Computed values

Task: estimate the r2SCAN+rVV10 result for strontium and tungsten co-doped tetragonal-phase ZrO2 (P42/nmc), at 3.12% and 3.12% of cation sites, respectively (no applied stress, one SQS realization with cell contents Zr30SrWO64).
Answer: ECN of Sr 7.9, average bond length lav of Sr 2.428 angstrom, ECN of Zr 6.5, average bond length lav of Zr 2.150 angstrom, ECN of W 4.2 and average bond length lav of W 1.828 angstrom

Task: estimate the DFT-HSE06 result for NP-LaPtSn (r2SCAN-optimized geometry with lattice parameters b < a < c).
Answer: areal ballistic conductance for transport normal to the (111) plane 0.411 ×10¹⁵ S/m²

Task: estimate the DFT-r2SCAN result for the Na interstitial (Na_i) in monoclinic boron carbide (B4C) in #8 (remark: this charge state isn't settled).
Answer: Bader charge of the Na atom in charge state -1 0.77 e

Task: estimate the DFT-r2SCAN result for H at an interstitial site in amorphous In-Ga-Zn oxide (In:Ga:Zn = 4:2:3 at. ratio) (charge +1, hydroxyl configuration, O coordinated to Ga at 1.89 Å and Zn at 1.93 Å, second-nearest O to H at 1.77 Å) (remark: a learned potential made the glass; this method's wavenumbers just missed their lab check).
Answer: ω(O-H), harmonic stretch 3158 1/cm, length of the O–H bond 0.995 angstrom and Bader charge on H 0.62 e

Task: estimate the r2SCAN+rVV10 result for the reaction PH3(g) → PH2* + H* (dissociative adsorption) at the two atoms of one dimer (bare Si and bare Si) on bare Si(001)-2×1 surface with one P atom occupying the closest equivalent top-layer position that has no bond to the site (slab model with a 2.36 nm² lateral cell).
Answer: TS distance between the P and Si atoms that become bonded 2.28 angstrom, TS distance between the H and Si atoms that become bonded 2.08 angstrom, TS bond length of the P–H bond that is cleaved 1.57 angstrom and lower limit of the transition-state imaginary frequency 901 1/cm

Task: estimate the rev-vdW-DF2 result for the reaction Ni(tmeda)Cl2* + SiCl3* → Ni(tmeda)Cl* + SiCl4* on Ni/Si-terminated NiSi(111) (tmeda: tetramethylethylenediamine) (remark: this method puts whole depositions too far uphill).
Answer: ΔEr (each adsorbed species calculated separately) -0.59 eV

Task: estimate the PBEsol + transition-state theory with r2SCAN vibrations result for a Si self-interstitial (Si_i) in rhombohedral calcium disilicide (CaSi2) in #166 (remark: the same calculation in r2SCAN missed its lab check on diffusion in compounds; the barrier is too low for transition-state theory).
Answer: log10 D_defect (cm²/s) at 300 °C, in-plane (⊥ c) -2.6

Q: What does DFT-HSE06 give for model 2 of the a-SiO2/a-InGaZnO4 interface with a nearby oxygen vacancy (a-SiO2 side, 2.9 Å from interface 1, site with 2 Si nearest neighbors) (remark: one site in one model; includes a wider rearrangement of the stack; the carrier is trapped on other atoms nearby; not converged with the cell's size; this method missed its lab check)?
A: The (+2/0) charge transition level above the VBM of amorphous InGaZnO4 is 2.11 eV, the trap depth below the conduction band of amorphous InGaZnO4, +2/0 transition is 0.51 eV, the (+2/0) charge transition level above the VBM of amorphous SiO2 is 3.42 eV and the trap depth below the conduction band of amorphous SiO2, +2/0 transition is 4.05 eV.

Task: estimate the PBEsol on rescaled r2SCAN geometries result for a freestanding 1.75 nm thick membrane with (100) surface orientation, made of cubic cobalt monosilicide (CoSi) in #198 (32 atomic layers, both surfaces Co/Si-terminated and cleaved 1.32 Å above the next Co/Si layer) (remark: this method missed its lab check on elements' work functions).
Answer: electron work function 4.75 eV

Task: estimate the ωB97M-V//ωB97X-D3(BJ) result for the gas-phase dissociative electron attachment e⁻ + ZrF4(thf) → ZrF3(thf)⁻ + F (thf: tetrahydrofuran) (remark: not checked against measurements).
Answer: 0 K thermochemical limit for the reaction 6.39 eV

Q: What does r2SCAN with spin–orbit coupling give for hexagonal Li2ZnGe in #194 (structure optimized with r2SCAN)?
A: The vF (Fermi-surface average) is 7.29 ×10⁵ m/s.

Q: What does DFT-HSE06 give for an O vacancy occupied by two H in amorphous In-Ga-Zn oxide with In:Ga:Zn = 1:1:4 (site mean, EF set to the CBM, μ values = ½E(O2) and ½E(H2)) (remark: a learned potential made the glass; not checked against measurements)?
A: The defect formation energy, q = +2 is 2.81 eV and the defect formation energy, q = 0 is 3.64 eV.

Task: estimate the PBEsol on HSE06 geometries result for Al on Si's site next to C on Si's site in beta-Si3N4 in P63/m (charge 0, spin 1/2, about C1 symmetry, nucleus: Si with 4 N at 1.72 to 1.74 Å, 1.72 Å from the atom with the most spin, the lower in isotropic coupling's size of 2 such) (remark: the isotropic part lacks core polarization).
Answer: A_iso(²⁹Si) 22.6 MHz and anisotropic part b of the silicon-29 hyperfine interaction (where A∥ = a + 2b) -0.86 MHz

Task: estimate the one-shot HSE06 on r2SCAN+rVV10 orbitals and geometries result for an isolated slab with 8 metal-atom layers built from bulk P42/nmc HfO2 in the (100) orientation (indexed in a 3.6 × 3.6 × 5.2 Å basis, double-sided H2O adsorption, 3 per side per 37 Å² cell) (remark: not checked against measurements; it may have no barrier to the lower form; some molecules are loosely bound and turn easily; sensitive to the arrangement of H; only metastable; the k-mesh can miss a band edge).
Answer: mean ionization potential (IP) of the top and bottom surfaces 7.24 eV, mean electron affinity of the two faces 1.12 eV and theoretical band gap (counting any surface states) 6.11 eV

Task: estimate the r2SCAN+rVV10 result for an isolated slab with 6 metal-atom layers built from bulk P42/nmc HfO2 in the (101) orientation (3.6 × 3.6 × 5.2 Å cell setting, bare surfaces, 2 Hf replaced by Gd in the 2nd cation layer and 1 O removed from the slab per 45 Å² cell) (remark: not checked against measurements; the doped film is only metastable; the k-mesh can miss a band edge; 4f levels left out).
Answer: IP (surface near the dopants) 5.93 eV, ionisation energy of the far face 7.16 eV, EEA at the dopant-side face 1.89 eV, E_vac − E_CBM at the far surface 3.11 eV and theoretical band gap (counting any surface states) 4.05 eV

Task: estimate the r2SCAN+rVV10 result for the reaction Ti(NMe2)4 → Ti(NMe2)3* + NMe2* (Ti(NMe2)4 = tetrakis(dimethylamido)titanium) on clean tungsten (110) surface (1.13 nm² of surface per supercell) (remark: not checked against measurements).
Answer: adsorbed-product state energy with respect to the isolated reactants -3.52 eV

Task: estimate the ωB97X-D3(BJ) result for the reactant complex of the gas-phase protolysis Ir(C2H4)2Cp + HCl → Ir(C2H4)2Cl + CpH (total electron spin 0).
Answer: iridium–carbon distance for the bond that the reaction cleaves 2.21 angstrom, Mayer bond index of the Ir-C bond that the reaction cleaves 1.98, hydrogen–chlorine distance for the bond that the reaction cleaves 1.31 angstrom, Mayer bond index of the H-Cl bond that the reaction cleaves 0.88, r_Ir–Cl (bond formed during the reaction) 3.79 angstrom and iridium-chlorine bond order from Mayer analysis for the bond that the reaction forms 0.03

Q: What does HSE06 on r2SCAN geometries give for an O atom (bonded to 1 In and 2 Ga; 3.68 Å from the defect) at an O vacancy holding one H (charge -1; as H on metal; the missing O was bonded to 3 In; nearest metals In at 1.6 Å, In at 1.9 Å, In at 2.1 Å, Zn at 3.0 Å and Zn at 3.3 Å) in a-InGaZnO4 (low density, 4.75 g/cc) (remark: such values missed their lab check; a learned potential made the glass; it may ionize in a larger cell; metals trap two of the electrons, and in HSE06 such forms are almost never as stable as charge +1)?
A: The ¹⁷O QCC (C_Q) is 5.51 MHz.

Task: estimate the HISS result for interstitial H near the interface of amorphous HfO2 on amorphous In3GaZn2O8 (3.0 Å into the amorphous In3GaZn2O8 from interface 1, bonded to 1 O at charge +1, bonded to 1 Hf + 1 Zn at charge -1) (remark: one site in one model; its depth differs with its charge; the same calculation in HSE06 missed its lab check).
Answer: effective correlation energy U_eff at charge state 0 -4.26 eV

Task: estimate the PBEsol on r2SCAN+rVV10 geometries result for a slab model of the monoclinic ZrO2 (001) surface (P21/c, free-standing, 7 cation layers) (unpassivated) (remark: not checked against measurements).
Answer: γ_surf (mean of both faces) 1.55 J/m2, ΔE vs. bulk monoclinic (P21/c) 371.0 meV per cation and magnitude of the vacuum potential step across the slab 0.02 eV

Q: What does CCSD(T)//ωB97X-D3(BJ) give for Br atom elimination from SOBr upon gas-phase electron capture to leave the SO⁻ anion (remark: not checked against measurements)?
A: The 0 K thermochemical limit for the reaction is 0.63 eV.

Q: What does one-shot HSE06 on r2SCAN+rVV10 orbitals and geometries give for an unsupported 10-cation-layer slab model of the rutile (P42/mnm) TiO2 (001) surface (unpassivated) (remark: not checked against measurements; the k-mesh can miss a band edge)?
A: The mean ionization potential (IP) of the top and bottom surfaces is 6.97 eV.

Task: estimate the DFT-HSE06 result for N_O in amorphous In-Ga-Zn-O (In:Ga:Zn = 1:4:1) (averaged over 3 sites with the defect anion coordinated by 1 In and 2 Ga, EF at the CBM, referenced to ½N2 and ½O2) (remark: a learned potential made the glass; not checked against measurements, and a related check on crystals missed; a single hole may be bound too weakly).
Answer: defect formation energy, q = 0 4.51 eV

Task: estimate the rev-vdW-DF2 result for HI adsorbed on Al/Ni-terminated NiAl(110) (remark: this method missed its lab check on binding energies; some starts fell apart, so it may be short-lived).
Answer: harmonic ΔG_ads at 200 °C, 10 Pa 0.59 eV, harmonic ΔG_ads at 300 °C, 10 Pa 0.80 eV and harmonic ΔG_ads at 400 °C, 10 Pa 0.99 eV